DFT results

Within r2SCAN+rVV10, an unsupported 5-cation-layer (111) slab cleaved from ferroelectric o-Hf<sub>0.5</sub>Zr<sub>0.5</sub>O<sub>2</sub> (Pca21) (polar axis c, Hf and Zr in alternate planes, with 1 H2O taken up on each face and 1 × (H⁺ taken off on the positive face and H⁺ added on the negative face) per 45 Å² cell) (remark: not checked against measurements) is found to have a mean bond length of O bound to 2 cations (at the polarization's positive face) of 2.02 Å, a mean Bader charge of O bound to 2 cations (at the polarization's positive face) of -1.28 e, a mean bond length of O bound to 3 cations (at the polarization's positive face) of 2.18 Å, a mean Bader charge of O bound to 3 cations (at the polarization's positive face) of -1.33 e, a mean bond length of O bound to 4 cations (at the polarization's positive face) of 2.19 Å and a mean Bader charge of O bound to 4 cations (at the polarization's positive face) of -1.35 e.
a free-standing HfO<sub>2</sub> slab (parent phase: monoclinic P21/c, orientation: (011), cation layers: 8) (2×1 cell, bare) was studied in r2SCAN+rVV10 (remark: not checked against measurements), where its mean bond length of O bound to 2 cations (at the surface) equals 1.97 Å, its mean Bader charge of O bound to 2 cations (at the surface) equals -1.22 e, its mean bond length of O bound to 3 cations (at the surface) equals 2.11 Å and its mean Bader charge of O bound to 3 cations (at the surface) equals -1.32 e.